Within r2SCAN with half a core hole, an O atom (neighbours In at 2.07 Å (which has 5 O), Zn at 2.13 Å (5 O), In at 2.22 Å (5 O), In at 2.27 Å (5 O)) in amorphous InGaZnO4 of low density (4.75 g/cm³) (defect-free, quenched sample 1, 1 eV broadening, energy scale calibrated to ZnO's measured peak) (remark: not checked against measurements; a learned potential made the glass) is found to have an O K-edge XANES peak height (absolute cross section, peak 1 of 4) of 1.04 Mb, a X-ray absorption cross-section σ at the 2nd of 4 O K-edge peaks of 1.04 Mb, a σ_abs at the 3rd of 4 O K-edge peaks of 0.52 Mb and a σ_abs at the 4th of 4 O K-edge maxima of 0.50 Mb.